{"compound": "Ti6GaSi", "space_group": "P-6m2", "method": "MS2", "electronic density of states near the Fermi level (within about 0.2 eV) [states/eV per atom]": 0.671}
{"compound": "orthorhombic ordered Sn0.2Si0.8", "space_group": "Imm2, #44", "method": "HSE06 hybrid DFT", "calculated energy band gap [eV]": 0.60}
{"compound": "SnS2", "space_group": "P21/c", "measured": "SnS2 (CdI2 type, P-3m1): smallest direct gap 2.88 eV (single crystal, forbidden direct transitions, optical absorption)", "method": "B1WC", "calculated smallest direct gap [eV]": 3.001}
{"compound": "rhombohedral CsCrTe2", "space_group": "R3m, #160", "system": "+1% biaxial strain in the (0001) plane, other dimensions held", "method": "HSE06 hybrid DFT", "maximum site-projected spin moment [μ_B]": 3.379}
{"compound": "rhombohedral ordered Sc2Cd0.5Zn0.5Cu", "space_group": "R-3m, #166", "system": "-0.75% biaxial strain in the (0001) plane", "method": "r2SCAN+D3(BJ)-ATM", "electronic density of states near the Fermi level (within about 0.2 eV) [states/eV per atom]": 0.705, "total energy per atom referenced to zero strain [meV/atom]": 1.217, "mean in-plane stress σ∥ (positive = tensile) [GPa]": -1.461}
{"compound": "trigonal RbAlSe2O8", "space_group": "P-3m1, #164", "method": "r2SCAN meta-GGA", "unit-cell parameter a [Å]": 5.262, "cell parameter along the c axis [Å]": 7.945, "ρ [g/cc]": 3.473, "avg. NN distance rNN [Å]": 1.777, "shortest O–neighbor distance in the first coordination shell [Å]": 1.618, "d_max from O to its first coordination shell [Å]": 1.643}
{"compound": "Sr2BaNbO6", "space_group": "C2/m", "method": "DFT (PBEsol)", "V/N [A^3/atom]": 16.2}
{"compound": "TlSe-type thallium indium sulfide", "space_group": "I4/mcm, #140", "method": "r2SCAN meta-GGA", "B0 [GPa]": 31}